- SnAs2O7 in P21/c: r2SCAN a-axis hole mass mh,a 6.0 m₀, hole effective mass perpendicular to the ab plane 31 m₀